Crystal  Symmetry  Case  Theory  Net spin moment of the cell [μB]  Largest spin moment on one atom [μB]
BaLaNO  Pca21, #29  point defect V_La^×, 32-atom supercell  PBEsol+D3(BJ)  3  0.733